Calculated properties

Formula  Space group  System  Method  Work function φ [eV]
LaPdAs2  Cmcm  (110) surface, ending in La over As  DFT-r2SCAN  3.09
AgSn2Sb3  Cc  (001) surface, ending in Ag over 2 Sn  r2SCAN+rVV10  4.12
(01-12)-oriented Ta4C3 surface  R3m  C termination above Ta  DFT-r2SCAN  4.73
(001)-oriented MnNi6Ge surface  P4/mmm  MnNi2Ge termination above 4 Ni  DFT-r2SCAN  4.52
(0001)-oriented Y2NiAs2 surface  P6_3/mmc  Y termination above As  DFT-r2SCAN  3.89
(010)-oriented Mn5Fe3 surface  Cmmm  4 Mn termination above MnFe3  DFT-r2SCAN  4.62
(001)-oriented CaNi2P2 surface  I4/mmm  Ca termination above P  DFT-r2SCAN  2.36
ZrFe5P3  Pnma  (001) surface, ending in P over Fe and Fe  DFT-r2SCAN  4.16